{"compound": "SeBr3", "space_group": "Cm", "method": "HSE06+D3", "calculated electronic band gap [eV]": 2.30}
{"compound": "Cu8Ga", "space_group": "I4/mmm", "system": "+2% uniaxial strain along [001]", "method": "DFT (LDA)", "DOS within ~0.2 eV of E_F [states/eV per atom]": 0.315}
{"compound": "Al8P5As3", "space_group": "Amm2", "system": "Amm2-type order, 38% pairs of dissimilar atoms", "method": "SOGGA11", "cell volume per atom [A^3/atom]": 21.2}
{"compound": "Hf2InP", "space_group": "P63/mmc", "method": "PET-OMAD-S (machine-learned potential)", "cell volume per atom [A^3/atom]": 20.1}